DFT results

Crystal & Space group & Method & Remark & Result \\
\hline
PdSc$_2$Si$_3$ & Fmmm, #69 & r2SCAN & - & bulk modulus 114 GPa \\
Nb$_2$Pd & P4/nmm, #129 & r2SCAN & - & volume 17.0 Å³/atom \\
AgCu$_4$Pt & P-1, #2 & r2SCAN & - & plasma frequency 6.15 eV; rms Fermi velocity 7.42 ×10⁵ m/s; resistivity times mean free path 10.1 ×10⁻¹⁶ Ω m²; lowest plasma frequency 5.87 eV; highest plasma frequency 6.39 eV; resistivity times mean free path along best axis 9.37 ×10⁻¹⁶ Ω m² \\
S$_6$Ti$_3$V & R-3, #148 & r2SCAN & metallic, and in good metals electrons carry most of the heat & bulk over shear modulus 1.23; longitudinal sound speed 6.32 km/s; transverse sound speed 3.95 km/s; mean sound speed 4.35 km/s; Debye temperature 496 K; minimum lattice thermal conductivity 1.2 W/(m K) \\
Ag8Ga & I4/mmm & r2SCAN & - & formation energy 0.01 eV/atom \\
AgCa$_2$Sn$_2$ & P4/mbm, #127 & r2SCAN & - & interband ε2 (3 eV) 8.5; interband ε2 (5 eV) 5.4 \\
NiBSe3 & C2/m & r2SCAN+rVV10 & - & elastic constant (C44) 4.6 GPa; elastic constant (C55) 7.9 GPa; elastic constant (C66) 67.3 GPa; elastic constant (C15) 1.1 GPa; elastic constant (C25) -1.3 GPa; elastic constant (C35) 0.7 GPa \\
Be$_2$N$_2$Sr & I4/mcm, #140 & HSE06 & - & computed least direct gap 3.19 eV; computed band gap with spin-orbit coupling 3.06 eV \\
Ag$_2$PdPt$_3$ & P-3m1, #164 & r2SCAN & - & shear modulus 62.6 GPa; Young's modulus 170 GPa; Poisson ratio 0.35; density 16 g/cm³; hydrostatic bulk modulus 194 GPa; universal anisotropy index 1.6 \\
IMgS$_2$Sb & C2/m, #12 & HSE06 & - & computed band gap 2.01 eV \\
Cd$_2$O$_6$SbTl$_3$ & C2/m, #12 & r2SCAN & - & mean electron effective mass 0.27 m_e \\
C$_{16}$H$_{18}$Cs$_2$N$_4$O$_{12}$V$_2$ & P-1, #2 & r2SCAN+rVV10 & - & formation energy -0.73 eV/atom \\